Simulation summary

## SnSi₄C₃Ge₂ (P3m1, #156), point defect Si_Ge⁰ (site 2 of 2), 30-atom cell
DFT (PBEsol) results
density of states within about 0.4 eV of the Fermi level: 0.174 states/eV per atom

## SrCa₂Au intermetallic (P4mm, #99)
hybrid DFT (HSE06) results
density of states within about 0.4 eV of the Fermi level: 0.713 states/eV per atom

## W2RhCo (I4/mmm), Zr substituting for W, 1 in 16
DFT (r2SCAN) results
density of states within about 0.4 eV of the Fermi level: 0.607 states/eV per atom

## tantalum niobium nitride (TaNb₇N₅) (Amm2, #38)
optPBE-vdW results
density of states within about 0.4 eV of the Fermi level: 0.539 states/eV per atom

## Nb₂WS₅Se (Cm, #8)
DFT (r2SCAN) results
density of states within about 0.4 eV of the Fermi level: 0.574 states/eV per atom

## TiNb₂Cu intermetallic (P4mm, #99)
DFT-LDA results
density of states within about 0.4 eV of the Fermi level: 1.040 states/eV per atom

## Pd4In3Al (R3)
r2SCAN+SOC results
density of states within about 0.4 eV of the Fermi level: 0.286 states/eV per atom

## AgAu₇CuSn₂ intermetallic (Cm, #8)
HSEsol results
density of states within about 0.4 eV of the Fermi level: 0.261 states/eV per atom